(001)-oriented intermetallic Fe2CoNi3Pt3 surface (C2, monoclinic)
functional: r2SCAN
WF: 5.11 eV

(11-20)-oriented intermetallic ZrAg2 surface (P6/mmm, hexagonal)
functional: r2SCAN
WF: 4.17 eV

(0001)-oriented Ti2PTe2 surface (R-3m, rhombohedral)
functional: r2SCAN+rVV10
WF: 5.09 eV

Hf2ReB2 (P4/mbm), (211) surface
functional: r2SCAN
WF: 4.06 eV

(11-20)-oriented intermetallic Li2MgGa4 surface (P6_3/mmc, hexagonal)
functional: r2SCAN
WF: 4.08 eV

(001)-oriented Sr3GeN2 surface (P4/mbm, tetragonal)
functional: r2SCAN
WF: 2.15 eV

(113)-oriented ordered Hf0.5Zr0.5Al3 surface (P4/mmm, tetragonal)
functional: PBEsol
WF: 3.94 eV

(0001)-oriented 1T-ZrTe2 surface
functional: r2SCAN+D4
WF: 5.02 eV

Cu3ZnMnS5 (R3m), (11-20) surface
functional: r2SCAN
WF: 5.89 eV

Ti2B2C (P63/mmc), (10-12) surface
functional: PBEsol
WF: 3.83 eV

calcium tantalum nitride (Ca6Ta7N14) (P-1, triclinic), (001) surface
functional: r2SCAN
WF: 3.07 eV

(211)-oriented intermetallic RhCu3Be4 surface (Im-3m, cubic)
functional: r2SCAN
WF: 4.80 eV

tantalum nitride (Ta3N) (Immm, orthorhombic), (011) surface
functional: r2SCAN+rVV10
WF: 4.18 eV

(01-14)-oriented Sc6O5N surface (P-3m1, trigonal)
functional: r2SCAN
WF: 2.19 eV

titanium molybdenum zinc carbide (TiMo2ZnC2) (P6_3/mmc, hexagonal), (10-12) surface
functional: r2SCAN
WF: 3.76 eV

(012)-oriented intermetallic YMg3Rh surface (P2_1/m, monoclinic)
functional: r2SCAN
WF: 3.41 eV

(11-22)-oriented intermetallic Tb2Fe3Al surface (P6_3/mmc, hexagonal)
functional: r2SCAN
WF: 3.40 eV

(131)-oriented intermetallic ScRh3Ga2 surface (Cmmm, orthorhombic)
functional: r2SCAN
WF: 4.52 eV

C15 Laves phase BaPd2 (Fd-3m), (111) surface
functional: r2SCAN
WF: 2.17 eV

yttrium boride (YB6) (Pm-3m, cubic), (110) surface
functional: r2SCAN
WF: 3.82 eV
expt.: YB6 (Pm-3m): work function 2.2 eV

titanium germanide (TiGe2) (P6_222, hexagonal), (10-11) surface
functional: r2SCAN
WF: 4.53 eV

(211)-oriented intermetallic Mn7Co surface (Im-3m, cubic)
functional: r2SCAN
WF: 3.54 eV

scandium sulfide (ScS) (P6_3/mmc, hexagonal), (10-10) surface
functional: r2SCAN
WF: 3.02 eV

(111)-oriented intermetallic LiTiZn2 surface (Fm-3m, cubic)
functional: PBEsol
WF: 3.57 eV

TiNb (Cmmm), (100) surface
functional: r2SCAN
WF: 3.44 eV

zirconium niobium carbide (Zr2NbC3) (P6_3/mmc, hexagonal), (10-10) surface
functional: PBEsol
WF: 3.70 eV

NaSc3S4 (R-3m), (01-15) surface
functional: PBEsol
WF: 3.07 eV

vanadium tungsten carbide (VWC) (P2_12_12, orthorhombic), (001) surface
functional: r2SCAN
WF: 3.71 eV

(113)-oriented ordered Ba0.5Ca0.5Al4 surface (P4/mmm, tetragonal)
functional: r2SCAN
WF: 3.61 eV

neodymium hafnium sulfide (NdHf3S6) (Cmcm, orthorhombic), (011) surface
functional: r2SCAN+rVV10
WF: 4.19 eV

(221)-oriented intermetallic LiCdIn2 surface (P4/mmm, tetragonal)
functional: r2SCAN
WF: 3.81 eV

(211)-oriented intermetallic Dy2RhCu surface (Fm-3m, cubic)
functional: r2SCAN
WF: 3.15 eV